orthorhombic PtCo5TaTi in Pmm2, zirconium atom occupying a tantalum lattice site, 1 in 4; DFT-r2SCAN; density of states within about 0.4 eV of the Fermi energy 0.864 states/eV per atom